GGA-PBE predicts that the (100) surface of monoclinic FeCo$_{4}$ (C2/m) (3.6 Å film) (remark: doubtful: it includes the strain energy of another functional's geometry) has a γ$_{surf}$ of 2.9 J/m².
PET-OMAD-S (machine-learned potential) gives the (11$\bar{2}$0) surface of EuGe2-type calcium disilicide (7.8 Å film) a γ$_{surf}$ of 0.8 J/m².
vdW-DF-cx predicts that a Ta-on-Nb substitution in cubic NbMoCo$_{4}$ (F$\bar{4}$3m) (1 in 4) has a DOS within ~0.4 eV of E$_{F}$ of 1.645 states/eV per atom.
MACE-MPA-0 (machine-learned potential) gives monoclinic ordered Zr$_{0.25}$Hf$_{0.75}$N (C2/m) a Hill shear modulus of 129.4 GPa, a polycrystalline Young's modulus (Hill) of 335.1 GPa, a Γ-point frequency of the computational cell's topmost phonon branch of 471.1 cm⁻¹, a Voigt-Reuss-Hill Poisson ratio ν$_{VRH}$ of 0.294, a polycrystalline P-wave velocity of 6.079 km/s and a v$_{t}$ (polycrystal) of 3.283 km/s.
GGA-PBEsol gives the (10$\bar{1}$1) surface of trigonal SrCd$_{2}$As$_{2}$ (P$\bar{3}$m1) (3.4 Å film) an E$_{vac}$ − E$_{VBM}$ of 4.0 eV.
GGA-PBEsol gives the (11$\bar{2}$0) surface of trigonal GaAlNAs (P3m1) (5.3 Å film) an average nearest-neighbor distance of 2.003 Å, a slab thickness between the outermost nuclei of 4.537 Å and a min. internuclear distance of 1.810 Å.
PW91 gives hexagonal ordered LaPt$_{2}$Ga$_{1.5}$Al$_{1.5}$ (P6/mmm) a DOS within ~0.4 eV of E$_{F}$ of 0.415 states/eV per atom.
r2SCAN meta-GGA predicts that a neutral As vacancy (3-fold site) in GaB2As3 (Cm) (30-atom cell) has an average nearest-neighbor outward relaxation at the defect site of 0.031 Å and a maximum host-atom displacement Δr$_{max}$ of 2.529 Å.
When AgInS2 (I-42d) is measured, the band gap is 1.87 eV (chalcopyrite, direct). PBEsol+D3 gives tetragonal silver indium sulfide a calculated E$_{g}$ of 0.5 eV.
MACE-MPA-0+D3(BJ) (machine-learned potential) gives MgZnSiO4 (I212121) a Hill shear modulus of 38.18 GPa, a polycrystalline Young's modulus (Hill) of 102.1 GPa, a Γ-point frequency of the computational cell's topmost phonon branch of 884.9 cm⁻¹, a Voigt-Reuss-Hill Poisson ratio ν$_{VRH}$ of 0.337, a polycrystalline P-wave velocity of 6.430 km/s and a v$_{t}$ (polycrystal) of 3.190 km/s.
r2SCAN meta-GGA predicts that the (11$\bar{2}$0) surface of rhombohedral copper chromium diselenide (R3m) (7.4 Å film) has a calculated E$_{g}$ of 0.0 eV.
GGA-PBEsol gives a nanosheet of Si$_{3}$H (with Cl for the outermost H) an E$_{vac}$ − E$_{CBM}$ of 4.9 eV.